Calculated properties

ordered Mg0.75Zn0.25Te (No. 121) by r2SCAN → calculated energy band gap 2.67 eV
GeS2 (I-42d), at 2 GPa by PBEsol → calculated energy band gap 1.97 eV [lab value: GeS2 (amorphous) at ambient pressure: optical gap 3.07 eV]
Ga6ZrMg (No. 123) by HSE06 → calculated energy band gap 0.00 eV
tetragonal silicon disulfide (No. 122), -0.8% biaxial strain in the (001) plane by HSE06 → calculated energy band gap 4.15 eV
Cu3AgRu2 (No. 38), at 6 GPa by HSE06 → calculated energy band gap 0.00 eV
xenon dibromide (XeBr2) (No. 139) by revPBE0 → calculated energy band gap 4.22 eV
GaZnPdSr (No. 160) by HISS → calculated energy band gap 0.00 eV
HfPb2GeO8 (Immm) by LDA → calculated energy band gap 0.28 eV
ZnCdMg2Te4 (No. 115), at 6 GPa by PBEsol → calculated energy band gap 1.82 eV
Al5Nb (No. 38) by HSE06 → calculated energy band gap 0.00 eV
Zn2Pt6N (No. 123) by vdW-DF → calculated energy band gap 0.00 eV
NbBaSbO6 (No. 8) by DD-r2SCANH → calculated energy band gap 5.89 eV
CaLi2InS4 (I-42m) by PBEsol → calculated energy band gap 0.00 eV
CdCaAsCl (No. 166) by B3LYP → calculated energy band gap 2.19 eV
SnAg7 (No. 225), +1.5% biaxial strain in the (111) plane by r2SCAN+SOC → calculated energy band gap 0.00 eV
zirconium diselenide (ZrSe2) (No. 166) by TPSS → calculated energy band gap 0.32 eV [lab value: ZrSe2 (P-3m1): band gap 1.2 eV]